Calculated properties

DFT (PBEsol) predicts that Hf4CN3 [Cmmm, no. 65] (biaxially strained by +3% in the (100) plane, cell otherwise fixed) has a density of states within about 0.2 eV of the Fermi level of 0.266 states/eV per atom, an energy relative to the unstrained cell of 40.54 meV/atom and a mean in-plane stress, positive in tension of 17.57 GPa.

DFT (PBE) predicts that ZrSi3C2Ge2 [R3m, no. 160] (pressure: 16 GPa) has a density of states within about 0.2 eV of the Fermi level of 0.323 states/eV per atom.

DFT (PBE) predicts that Hf4NbN5 [Immm, no. 71] has a density of states within about 0.2 eV of the Fermi level of 0.348 states/eV per atom.

DFT (PBE) predicts that CsAgF3 perovskite (ε_[110] = +2.25%, uniaxial) has a density of states within about 0.2 eV of the Fermi level of 0.205 states/eV per atom, an energy relative to the unstrained cell of -0.138 meV/atom and a uniaxial stress, positive in tension of 0.173 GPa.

DFT (PBE) predicts that Heusler FeCo2In [Fm-3m, no. 225] (ε_[111] = -1%, uniaxial) (remark: doubtful) has a density of states within about 0.2 eV of the Fermi level of 0.337 states/eV per atom and a spin polarisation near the Fermi level of 21.35 %.

GFN1-xTB (tight binding) gives MoNbS4 [P-6m2] a density of states within about 0.2 eV of the Fermi level of 0.743 states/eV per atom.

DFT (PBEsol) gives MgSiSb2 [R3m] a density of states within about 0.2 eV of the Fermi level of 0.357 states/eV per atom and a mean Fermi velocity of 3.669 10⁵ m/s.

vdW-DF-C09 predicts that TaMnB2 [Amm2, no. 38] (biaxially strained by +1.5% in the (010) plane, cell otherwise fixed) has a density of states within about 0.2 eV of the Fermi level of 0.543 states/eV per atom, a mean Fermi velocity of 2.988 10⁵ m/s, a spin polarisation near the Fermi level of 34.76 % and a largest spin moment on one atom of 1.744 μB.